First-principles data

r²SCAN+rVV10 run on SnCdHgSe₄ in #82, recoil-free γ-ray resonance absorption by tin-119 finished: δIS (Sn, rel. to CaSnO₃ or SnO₂) = 1.61 mm/s, QS(Sn) = 0.15 mm/s, electric field gradient Vzz at Sn = -1.76 ×10²¹ V/m², Sn quadrupolar asymmetry parameter ηQ = 0.00
DFT-r2SCAN run on SnCuLaS₃ in #62, recoil-free γ-ray resonance absorption by tin-119 finished: δIS (Sn, rel. to CaSnO₃ or SnO₂) = 3.74 mm/s, QS(Sn) = 0.65 mm/s, electric field gradient Vzz at Sn = 6.82 ×10²¹ V/m², Sn quadrupolar asymmetry parameter ηQ = 0.98
DFT-r2SCAN run on Sn₂GaMg in #123, recoil-free γ-ray resonance absorption by tin-119 finished: δIS (Sn, rel. to CaSnO₃ or SnO₂) = 2.63 mm/s, QS(Sn) = -0.75 mm/s, electric field gradient Vzz at Sn = 8.88 ×10²¹ V/m², Sn quadrupolar asymmetry parameter ηQ = 0.28
DFT-r2SCAN run on SnRu₄Nb₃ in #51, recoil-free γ-ray resonance absorption by tin-119 finished: δIS (Sn, rel. to CaSnO₃ or SnO₂) = 1.26 mm/s, QS(Sn) = 0.26 mm/s, electric field gradient Vzz at Sn = -2.79 ×10²¹ V/m², Sn quadrupolar asymmetry parameter ηQ = 0.85
r²SCAN+rVV10 run on SnCeCsSe₄ in #11, recoil-free γ-ray resonance absorption by tin-119 finished: δIS (Sn, rel. to CaSnO₃ or SnO₂) = 1.46 mm/s, QS(Sn) = 0.39 mm/s, electric field gradient Vzz at Sn = -4.16 ×10²¹ V/m², Sn quadrupolar asymmetry parameter ηQ = 0.88
DFT-r2SCAN run on SnCdNa₂ in #194, recoil-free γ-ray resonance absorption by tin-119 finished: δIS (Sn, rel. to CaSnO₃ or SnO₂) = 1.88 mm/s, QS(Sn) = 0.30 mm/s, electric field gradient Vzz at Sn = -3.67 ×10²¹ V/m², Sn quadrupolar asymmetry parameter ηQ = 0.00
r²SCAN+rVV10 run on Sn₂Tl₂RbCl₇ in #44, recoil-free γ-ray resonance absorption by tin-119 finished: δIS (Sn, rel. to CaSnO₃ or SnO₂) = 3.77 mm/s, QS(Sn) = 0.99 mm/s, electric field gradient Vzz at Sn = -11.7 ×10²¹ V/m², Sn quadrupolar asymmetry parameter ηQ = 0.36
DFT-r2SCAN run on SnTi₂S₄ in #12, recoil-free γ-ray resonance absorption by tin-119 finished: δIS (Sn, rel. to CaSnO₃ or SnO₂) = 3.70 mm/s, QS(Sn) = 1.21 mm/s, electric field gradient Vzz at Sn = -13.1 ×10²¹ V/m², Sn quadrupolar asymmetry parameter ηQ = 0.84
DFT-r2SCAN run on Sr2In5Sn in I4mm, 119Sn Mössbauer spectrum finished: δIS (Sn, rel. to CaSnO₃ or SnO₂) = 2.23 mm/s, QS(Sn) = -0.97 mm/s, electric field gradient Vzz at Sn = 11.7 ×10²¹ V/m², Sn quadrupolar asymmetry parameter ηQ = 0.00
DFT-r2SCAN run on Ti3SnCN in P-3m1, 119Sn Mössbauer spectrum finished: δIS (Sn, rel. to CaSnO₃ or SnO₂) = 1.99 mm/s, QS(Sn) = 2.30 mm/s, electric field gradient Vzz at Sn = -27.7 ×10²¹ V/m², Sn quadrupolar asymmetry parameter ηQ = 0.00
DFT-r2SCAN run on SnPt₂SrSb in #11, recoil-free γ-ray resonance absorption by tin-119 finished: δIS (Sn, rel. to CaSnO₃ or SnO₂) = 1.68 mm/s, QS(Sn) = -0.44 mm/s, electric field gradient Vzz at Sn = 4.81 ×10²¹ V/m², Sn quadrupolar asymmetry parameter ηQ = 0.82
r²SCAN+rVV10 run on InSnSb2 in R-3m, 119Sn Mössbauer spectrum finished: δIS (Sn, rel. to CaSnO₃ or SnO₂) = 2.45 mm/s, QS(Sn) = -0.06 mm/s, electric field gradient Vzz at Sn = 0.67 ×10²¹ V/m², Sn quadrupolar asymmetry parameter ηQ = 0.00
DFT-r2SCAN run on SnAu₅ in #2, recoil-free γ-ray resonance absorption by tin-119 finished: δIS (Sn, rel. to CaSnO₃ or SnO₂) = 2.23 mm/s, QS(Sn) = -0.29 mm/s, electric field gradient Vzz at Sn = 3.10 ×10²¹ V/m², Sn quadrupolar asymmetry parameter ηQ = 0.91
DFT-r2SCAN run on Sn₂Sc₄CN in #164, recoil-free γ-ray resonance absorption by tin-119 finished: δIS (Sn, rel. to CaSnO₃ or SnO₂) = 2.18 mm/s, QS(Sn) = 2.90 mm/s, electric field gradient Vzz at Sn = -34.9 ×10²¹ V/m², Sn quadrupolar asymmetry parameter ηQ = 0.00
r²SCAN+rVV10 run on SnPdTe₄ in #10, recoil-free γ-ray resonance absorption by tin-119 finished: δIS (Sn, rel. to CaSnO₃ or SnO₂) = 2.25 mm/s, QS(Sn) = 0.39 mm/s, electric field gradient Vzz at Sn = -4.44 ×10²¹ V/m², Sn quadrupolar asymmetry parameter ηQ = 0.67
DFT-r2SCAN run on SnIn₂Pt₃Ce₃ in #38, recoil-free γ-ray resonance absorption by tin-119 finished: δIS (Sn, rel. to CaSnO₃ or SnO₂) = 1.78 mm/s, QS(Sn) = -0.76 mm/s, electric field gradient Vzz at Sn = 8.87 ×10²¹ V/m², Sn quadrupolar asymmetry parameter ηQ = 0.47
DFT-r2SCAN run on SnNiCuO₄ in #74, recoil-free γ-ray resonance absorption by tin-119 finished: δIS (Sn, rel. to CaSnO₃ or SnO₂) = 0.33 mm/s, QS(Sn) = -0.82 mm/s, electric field gradient Vzz at Sn = 8.92 ×10²¹ V/m², Sn quadrupolar asymmetry parameter ηQ = 0.84
DFT-r2SCAN run on SnCuLa₂ in #11, recoil-free γ-ray resonance absorption by tin-119 finished: δIS (Sn, rel. to CaSnO₃ or SnO₂) = 1.85 mm/s, QS(Sn) = -0.30 mm/s, electric field gradient Vzz at Sn = 3.62 ×10²¹ V/m², Sn quadrupolar asymmetry parameter ηQ = 0.21
DFT-r2SCAN run on Sn₂InPt₂ in #194, recoil-free γ-ray resonance absorption by tin-119 finished: δIS (Sn, rel. to CaSnO₃ or SnO₂) = 1.90 mm/s, QS(Sn) = -0.06 mm/s, electric field gradient Vzz at Sn = 0.75 ×10²¹ V/m², Sn quadrupolar asymmetry parameter ηQ = 0.00
DFT-r2SCAN run on SnAu₄CuMg₂ in #166, recoil-free γ-ray resonance absorption by tin-119 finished: δIS (Sn, rel. to CaSnO₃ or SnO₂) = 2.07 mm/s, QS(Sn) = -0.41 mm/s, electric field gradient Vzz at Sn = 4.91 ×10²¹ V/m², Sn quadrupolar asymmetry parameter ηQ = 0.00
DFT-r2SCAN run on SnNbTiC in #186, recoil-free γ-ray resonance absorption by tin-119 finished: δIS (Sn, rel. to CaSnO₃ or SnO₂) = 1.99 mm/s, QS(Sn) = 2.31 mm/s, electric field gradient Vzz at Sn = -27.8 ×10²¹ V/m², Sn quadrupolar asymmetry parameter ηQ = 0.00
DFT-r2SCAN run on ordered Ni₃Sn₀.₅Ge₀.₅ in #187, recoil-free γ-ray resonance absorption by tin-119 finished: δIS (Sn, rel. to CaSnO₃ or SnO₂) = 1.30 mm/s, QS(Sn) = 0.12 mm/s, electric field gradient Vzz at Sn = -1.46 ×10²¹ V/m², Sn quadrupolar asymmetry parameter ηQ = 0.00
DFT-r2SCAN run on SnAl₂Ni₈ in #12, recoil-free γ-ray resonance absorption by tin-119 finished: δIS (Sn, rel. to CaSnO₃ or SnO₂) = 1.31 mm/s, QS(Sn) = 0.41 mm/s, electric field gradient Vzz at Sn = -4.91 ×10²¹ V/m², Sn quadrupolar asymmetry parameter ηQ = 0.03
DFT-r2SCAN run on SnCu₅Sc₁₂ in #71, recoil-free γ-ray resonance absorption by tin-119 finished: δIS (Sn, rel. to CaSnO₃ or SnO₂) = 1.63 mm/s, QS(Sn) = -0.53 mm/s, electric field gradient Vzz at Sn = 5.94 ×10²¹ V/m², Sn quadrupolar asymmetry parameter ηQ = 0.66